First-principles data

crystal	space group	functional	magnetization M [μB/atom]
Li7N2Br	No. 38	r2SCAN+rVV10	0.00
NbO2I	No. 62	HSE06+D3	0.00